An I atom (bonded to Si) of intact adsorbed SiI4 on bare CoSi2(111), ending in a Si-Co-Si trilayer (coverage 0.91 per nm²) was studied in r²SCAN+rVV10 (remark: at best metastable, as a reacted form is lower), where its d(I–Si) equals 2.52 angstrom and its vertical distance above the highest heavy atom of the adsorbate-free surface equals 4.9 angstrom.

Within r²SCAN+rVV10, an I atom (bonded to Si, and to Hf of the surface; accepting an H bond from O) of intact adsorbed SiI4 on a-HfO₂ (6.7 OH/nm²) (θ = 0.84 nm⁻²) (remark: one small patch, and a learned potential made the glass; at best metastable, as a reacted form is lower) is found to have a d(I–Si) of 2.79 angstrom, an iodine–hafnium bond distance to the surface of 3.22 angstrom, a H-bond distance as acceptor, measured to the H on the donor O of 2.94 angstrom and a vertical distance above the highest heavy atom of the adsorbate-free surface of -0.4 angstrom.